N at the Σ5 (210)[001] symmetric tilt grain boundary in fcc Ir, interstitial, 3.03 solute atoms per nm² | PBEsol with spin–orbit coupling + Landauer transport (remark: the same calculation in r2SCAN missed its lab check on pure metals' clean boundaries; the solute changed the boundary's structure; may not be converged) | solute-induced increase in specific grain boundary resistance: 0.171 fΩ m² | area-normalized resistance: 0.669 fΩ m² | average probability of electron reflection: 56.7 % | areal Landauer conductance: 0.8470 ×10¹⁵ S/m²
Zr5Sn3 (space group P63/mcm, #193), r2SCAN structure | r2SCAN + Boltzmann transport with a constant relaxation time (remark: this method missed its lab check on Hall coefficients for a constant mean free path; a component's sign depends on the scattering that is assumed) | low-field Hall coefficient R0 for H ∥ a at T = 295 K: 1.21 ×10⁻¹⁰ m³/C | ordinary Hall coefficient R0 in the low-field limit (T = 295 K, H ∥ c, negative for electrons): 15.6 ×10⁻¹⁰ m³/C | ordinary Hall effect (OHE) coefficient averaged over orientations at 295 K (weak field, negative for electrons): 6.00 ×10⁻¹⁰ m³/C
N migration at Ru(0001) (toward the bulk), 1.7 N atoms/nm², from its most stable site on the surface to that up to 2.15 Å deep | r2SCAN+rVV10 + harmonic transition-state theory on rescaled rev-vdW-DF2 geometries and vibrations | rate constant at 200 °C expressed as log₁₀(k/s⁻¹): -17.9 | rate constant at 300 °C expressed as log₁₀(k/s⁻¹): -12.5 | rate constant at 400 °C expressed as log₁₀(k/s⁻¹): -8.7
rock salt tantalum carbide (space group Fm-3m, #225), oxygen atom occupying a carbon lattice site (O_{C}) | DFT-PBEsol (remark: not checked against measurements) | ΔEf at a hydrostatic volume change ΔV/V0 = -1.5%: 38 meV | ΔEf at a hydrostatic volume change ΔV/V0 = +1.5%: -44 meV | change in defect formation energy at -2% biaxial strain in the (001) plane: 57 meV | change in defect formation energy at +2% biaxial strain in the (001) plane: -118 meV | strain-induced shift in formation energy, uniaxial stress along [100], ε = -1%: 18 meV | strain-induced shift in formation energy, uniaxial stress along [100], ε = +1%: -23 meV
H2O2-induced oxidation in water of the Ge–Si linkage in a GeH(GeH3)(SiH3)–SiH3 cluster representing SiGe, 3 further explicit waters, etchant at 1 mol/L, multistep oxidation | ωB97M-V/C-PCM//B3LYP-D4 (remark: this method missed its lab check) | ΔG of the reactant complex vs. separated reactants (25 °C): 42.1 kJ mol⁻¹ | G_rel of the intermediate (bond cleaved without replacement, T = 25 °C, isolated reactants as zero): 110.2 kJ mol⁻¹ | Gibbs energy of the second transition state relative to the separated reactants (Ge-O forms and O-O breaks, 25 °C): 131.0 kJ/mol | ΔG of the product complex vs. separated reactants (25 °C): -375.5 kJ mol⁻¹
PH3/GaN(0001) with NH2 and NH3 on the top-layer Ga atoms in a 3:1 ratio, coverage 0.95 per nm², intact | r2SCAN+rVV10 in VASP (remark: not checked against measurements; the slab has an unscreened polarization field) | binding energy to the surface (negative if bound): -0.23 eV
perovskite-phase SrHfO3 with 2 interstitial hydrogen and 1 strontium vacancy for every 8 formula units, lowest arrangement found, stress-free, space group Pm, pseudocubic axes a ≤ b ≤ c | PBEsol on r2SCAN+rVV10 geometries (remark: this method missed its lab check) | electronic dielectric constant along a: 4.34 | electronic dielectric constant ε∞ along b: 4.35 | optical dielectric constant along the c axis: 4.19
Ge (space group Fd-3m), perfect screw dislocation, Burgers vector 1/2⟨110⟩, line along ⟨110⟩, core structure: shuffle set, in the middle of a six-membered ring, dipole array with cores 19 Å apart | DFT-r2SCAN (remark: not checked against measurements; the cell has little or no gap, so it may not be converged) | Ec at r0 = b: 0.495 eV/Å | E_core + Eel per unit length of dislocation: 0.941 eV/Å
gas-phase ion-pair formation e⁻ + AlMe(OH) → Al(OH)⁺ + CH3⁻ + e⁻ | CCSD(T)//ωB97X-D3(BJ) (remark: not checked against measurements) | thermodynamic energy threshold E_thr at 0 K: 10.28 eV
the gas-phase dissociative electron attachment e⁻ + RhCl → Rh + Cl⁻ | CCSD(T)//ωB97X-D3(BJ) (remark: not checked against measurements; a ground state's spin is unsure; an atom's spin-orbit lowering may be too small) | thermodynamic energy threshold E_thr at 0 K: -0.06 eV
heavily doped Ge (Fd-3m) with B substituting for 0.781% of the host atoms (3.4×10²⁰ cm⁻³), periodic array of neutral dopants, at the undoped r2SCAN lattice, no spin-orbit coupling, conduction band edge taken at L | DFT-r2SCAN (remark: not checked against measurements) | free holes per dopant: 1
gas-phase dissociation Rh(C5Me5)(CO)2 → Rh(CO)2 + C5Me5 | ωB97M-V//ωB97X-D3(BJ) (remark: not checked against measurements) | bond dissociation energy (BDE) at 0 K: 3.66 eV